Formula & Case & Method & Remark & Result \\
\hline
wurtzite Al0.67Sc0.33N with Ga on 16.7% of the cation sites & (0001) film at 0% biaxial strain, one quasi-random Al24Sc16Ga8N48 cell & PBEsol & the same calculation in r2SCAN+rVV10 missed its lab check & electromechanical coupling kt² 19.6 % \\
cleavage of the Co(CO)$_{2}$–Cl bond in gas-phase CoCl(CO)$_{2}$ & - & PBE0-D3(BJ)//ωB97X-D3(BJ) & not checked against measurements; the double hybrid and the other functionals disagree & bond dissociation energy at 0 K 3.91 eV \\
ferroelectric orthorhombic hafnium oxide & C substituting for O next to Ti substituting for Hf, defect charge -2, O site with CN = 4, C1 point symmetry & PBEsol at r2SCAN's lattice & - & bond length C-Ti (at the defect) 1.872 Å \\
amorphous In-Ga-Zn oxide (In:Ga:Zn = 2:2:1) & O atom (bonded to 3 In and 1 Ga at 1.93 to 2.29 Å), defect-free, quenched sample 1 & LAK on r2SCAN geometries & such values missed their lab check; a learned potential made the glass & quadrupole coupling C_Q of ¹⁷O 2.97 MHz \\
Si(111) covered by 1 ML Cl (one per top Si atom) & etch step (*Si)3SiCl + H2O(g) + H2O(g) → (*Si)3Si(OH) + HCl(g) + H2O(g) (H2O replacing Cl, with a second H2O as the proton's relay), 1.15 nm² supercell & r2SCAN+rVV10 & this method missed its lab check on barriers & activation barrier (from the adsorbed state) 0.89 eV; transition-state energy (relative to the separated reactants) 0.40 eV; reverse barrier (from the adsorbed products) 0.98 eV; overall barrier (largest rise from any state to a later one, desorption included) 0.89 eV \\
the aqueous cleavage of the Si-Si bond of Si(SiH3)2F-SiH3 (a cluster model of silicon) by HF & 3 further explicit waters, etchant at 1 mol/L, associative path & PBE0-D3(BJ)/SMD//B3LYP-D4 & this method missed its lab check; in ωB97M-V/SMD it lies below a neighboring minimum, so is no barrier from that side & Gibbs energy of the first transition state relative to the separated reactants (Si-F forms and H transfer, 25 °C) 36.3 kJ/mol \\
cluster of 2 Mo atoms on a single layer of 1T-PtSe$_{2}$ & lowest-energy structure found, unreacted with the surface & HSE06+D3(BJ)//r2SCAN+rVV10 & the same calculation in r2SCAN+rVV10 missed its lab check; rests on an intact structure that is metastable against reacting with the surface; the program warned about an electronic state & binding energy per atom against isolated adatoms (positive if bound) 0.73 eV; energy to detach one atom as an isolated adatom 1.45 eV \\
O loss from CH$_{3}$NC(CH$_{3}$)(O)NCH$_{3}$* to give Me-amd* + O* on the Ir(111) facet & Me-amd: N,N'-dimethylacetamidinate & harmonic transition-state theory on optB88-vdW//rev-vdW-DF2 & the same calculation in rev-vdW-DF2 missed its lab check on barriers & log10 of the forward rate constant in s⁻¹ (200 °C) 8.9; log10 of the forward rate constant in s⁻¹ (300 °C) 9.5; log10 of the forward rate constant in s⁻¹ (400 °C) 10.0; log10 of the backward rate constant in s⁻¹ (300 °C, per site at unit coverages) 1.1 \\